bare NiSi(010), in the setting Pnma, whose b is the shortest axis versus amorphous SiO2 with 4.1 OH per nm², initial uptake of Mo(CO)6 with no inhibitor, at 10 Pa precursor
functional: transition-state theory on r2SCAN+rVV10 (no better than guessing on published processes)
remark: this method missed its lab check on sticking probabilities; first steps on ideal surfaces, not a film's selectivity; one patch of a glass that a learned potential made; the limits are for a further step that takes 1 s or no time; the slab has a lower form; this approach missed its lab check on selectivity
lower bound on log₁₀(r_NiSi(010)/r_SiO2) at 150 °C: 7.9
upper limit of the common logarithm of the ratio of the uptake rate on the (010) surface of NiSi to that on SiO2 at 150 °C: 9.9